Simulation summary

With r2SCAN with HSE06 band edges, we obtain for a N_Te center in tetragonal yttrium oxytelluride (Y₂O₂Te) (space group I4/mmm, No. 139) a number of unpaired spins in charge state +1 of 0.00, a number of unpaired spins in charge state 0 of 1 and a number of unpaired spins in charge state -1 of 0.00.

Calculations on a Taᵢ center in monoclinic Ta₂O₉Te₂ (space group P2₁/c, No. 14) with r2SCAN with HSE06 band edges yield a number of unpaired spins in charge state +5 of 0.00, a number of unpaired spins in charge state +1 of 0.00, a number of unpaired spins in charge state 0 of 1 and a number of unpaired spins in charge state -1 of 0.00.

With r2SCAN+rVV10 with HSE06 band edges, we obtain for a Te_As center in monoclinic Ba₃As₁₄ (space group P2₁/c, No. 14) (atomic position 4e: 0.39, 0.56, 0.82) a number of unpaired spins in charge state +1 of 0.00, a number of unpaired spins in charge state 0 of 1 and a number of unpaired spins in charge state -1 of 0.00.

With r2SCAN with HSE06 band edges, we obtain for a V_Nb center in ilmenite LN a number of unpaired spins in charge state -3 of 0.00 and a number of unpaired spins in charge state -5 of 0.00.

Calculations on interstitial O in Hf7ZrO16 (space group P1) with r2SCAN with HSE06 band edges (remark: further charges may be stable) yield a number of unpaired spins in charge state +1 of 1, a number of unpaired spins in charge state 0 of 0.00 and a number of unpaired spins in charge state -2 of 0.00.

With r2SCAN with HSE06 band edges, we obtain for an Al_Ti center in monoclinic Ti₃O₃N₂ (space group Cm, No. 8) (Wyckoff site 2a, x = 0, y = 0, z = 0) (remark: further charges may be stable) a number of unpaired spins in charge state 0 of 1 and a number of unpaired spins in charge state -1 of 0.00.

With r2SCAN with HSE06 band edges, we obtain for a C_O center in monoclinic rubidium dihydrogen phosphite (RbH₂PO₃) (space group P2₁/c, No. 14) (atomic position 4e: 0.33, 0.13, 0.76) a number of unpaired spins in charge state +2 of 0.00, a number of unpaired spins in charge state +1 of 1, a number of unpaired spins in charge state 0 of 0.00, a number of unpaired spins in charge state -1 of 1 and a number of unpaired spins in charge state -2 of 0.00.

With r2SCAN+rVV10 with HSE06 band edges, we obtain for a Cdᵢ center in hexagonal cadmium(II) sulfide (CdS) (space group P6₃mc, No. 186) (remark: further charges may be stable) a number of unpaired spins in charge state +2 of 0.00, a number of unpaired spins in charge state +1 of 1 and a number of unpaired spins in charge state 0 of 0.00.

Calculations on a Cl_O center in triclinic RbH₂I₃O₉ (space group P1, No. 1) (Wyckoff site 1a, x = 0.0, y = 0.58, z = 0.06) with r2SCAN with HSE06 band edges yield a number of unpaired spins in charge state +1 of 0.00, a number of unpaired spins in charge state 0 of 1 and a number of unpaired spins in charge state -1 of 0.00.

With r2SCAN with HSE06 band edges, we obtain for a Eu_Cu center in triclinic SnZnCu₂Se₃S (space group P1, No. 1) (Wyckoff site 1a, x = 0.3, y = 0.76, z = 0.53) (remark: further charges may be stable) a number of unpaired spins in charge state +1 of 7.

Calculations on a V_F center in tetragonal silver hexafluorotitanate (Ag₂TiF₆) (space group P4₂/mnm, No. 136) (4f site at (0.25, 0.25, 0)) with r2SCAN with HSE06 band edges yield a number of unpaired spins in charge state +1 of 0.00, a number of unpaired spins in charge state 0 of 1 and a number of unpaired spins in charge state -1 of 0.00.

With r2SCAN with HSE06 band edges, we obtain for a Mg_Ga center in triclinic Ga₇InO₁₂ (space group P1̄, No. 2) (2i Wyckoff site with reduced coordinates (0.28, 0.04, 0.04)) (remark: further charges may be stable) a number of unpaired spins in charge state 0 of 1 and a number of unpaired spins in charge state -1 of 0.00.